Calculated properties

| formula | space group | case | method | cell volume per atom [Å^3/atom] |
|---|---|---|---|---|
| Ti2ZnGa3 | Cmmm | -1.5% uniaxial strain along [100] | DFT-HSE06 | 15.2 |